DFT results

PBEsol ΔSCF on r2SCAN geometries predicts that N on O's site next to Sn on Si's site in α-quartz SiO2 (P3221) (charge -1, atom: N with 1 Si at 1.64 Å and 1 Sn at 1.90 Å, part of the defect) (remark: such values missed their lab check) has a N 1s binding energy minus that of nitrogen substituting for oxygen in charge state -1 of 0.61 eV.

HSE gives O interstitial defect in amorphous InGaZnO₄, cooling rate = 3 K/ps (at a site where it rests at charge 0 as a peroxide ion, with O bonded to Zn at 1.97 Å, Ga at 2.11 Å, In at 2.29 Å, and O bonded to Zn at 2.08 Å, Zn at 2.14 Å) (remark: a learned potential made the glass; not checked against measurements, and a related check on crystals missed; a single hole may be bound too weakly; one site in one model; includes a lasting rearrangement of the glass) an E_CBM - E(-/0) of 0.81 eV and an acceptor ionization energy (-/0) of 1.77 eV.

rev-vdW-DF2 gives the reaction Ru(acac)2(CO)2* → Ru(acac)2(CO)* + CO* on Ru(0001) precovered with 1.3 acac per nm² (1.59 nm² cell, acac: acetylacetonate) a TS Ru···C distance (bond cleavage) of 2.83 Å, a magnitude of the TS imaginary frequency with the slab atoms held fixed of 79 cm-1, a net adsorbate charge at the transition state from Bader analysis of -1.23 e and a ZPE correction to Ea,fwd of 0.01 eV.